Computed values

r²SCAN run on calcium iridium silicide (CaIr₂Si₂) (I4/mmm, tetragonal), (001) surface plane, same facet, different termination finished: work function = 2.12 eV
r²SCAN run on intermetallic LuTaOs₂ (Fm3̄m, cubic), (110) surface plane finished: work function = 4.26 eV
r2SCAN+rVV10 run on KAuS2 (P4/mbm) finished: magnetic moment = 0.00 Bohr magnetons per atom
r2SCAN run on 10^19.3 cm⁻³ Ge-doped AlSb from growth at 800 °C and anion share 0 finished: log10 p (cm^-3) = 19.30, common logarithm of the solubility per cubic centimeter = 20.32, chemical potential excess over saturation = -0.484 eV
rev-vdW-DF2 run on tin iodide (SnI₂) (R3̄m, rhombohedral) finished: ρ = 5.05 g/cm^3, energy relative to competing phases = -260 meV atom⁻¹ [experimental value: SnI2 (C2/m): density = 5.285 g/cm³]
GGA-PBE run on AlB2-type Ni₂Th finished: formation energy = -0.43 eV/atom
r²SCAN run on intermetallic YScNi (Pnma, orthorhombic) finished: formation energy = -0.30 eV/atom
r²SCAN run on actinium palladium germanide (AcPdGe₂) (Immm, orthorhombic), (105) surface plane finished: work function = 3.46 eV
GGA-PBE run on C16 RhZr₂, (110) surface plane finished: work function = 3.36 eV
HSE run on BaYCuTe3 (Cmcm) finished: calculated direct band gap = 1.51 eV
r2SCAN+rVV10 run on beta-O₅V₂ (P2₁/m, monoclinic) finished: magnetic moment = 0.00 Bohr magnetons per atom
r2SCAN+rVV10 run on LiPdIn2 (Fm-3m), (110) surface finished: surface formation energy = 0.88 J/m2